Simulation summary

| formula | space group | system | method | remark | top optical phonon [cm⁻¹] |
|---|---|---|---|---|---|
| Ga₅P₂As₂Sb | R3m | pressurized to 1.5 GPa | PET-OMat-S+D3(BJ) (machine-learned potential) | without LO-TO splitting | 368 |
| SrMgAsBr | P4/nmm | - | PBEsol | without LO-TO splitting | 272 |
| Sr₂Sc₃InO₈ | Cm | (100) biaxial strain, ε = +1.5% | HSE06 | without LO-TO splitting | 644 |
| MgLu₂GeO₆ | R3̄ | - | PET-OMat-S (machine-learned potential) | without LO-TO splitting | 670 |
| Ru2PtPd | P4/mmm | on the lattice of Fe2PtPd | r²SCAN | without LO-TO splitting | 235 |
| Ta2PtPd | Cmmm | - | PBEsol | without LO-TO splitting | 206 |
| HfZrTa₂Ge₂ | I4mm | -0.5% axial strain in the [110] direction | PBEsol | without LO-TO splitting | 246 |
| NbNiGe | I4/mmm | - | PET-OMat-S (machine-learned potential) | without LO-TO splitting | 292 |
| CaMgHf₂O₆ | Imm2 | - | PBEsol | without LO-TO splitting | 795 |
| Cu₂In₂S₃Te | C2 | +1.2% shear deformation between [100] and [010] | r²SCAN | without LO-TO splitting | 303 |
| BaMg₂As₂ | Fddd | - | r²SCAN | without LO-TO splitting | 321 |
| CsRb3K2As2 | P3m1 | - | r²SCAN | without LO-TO splitting | 127 |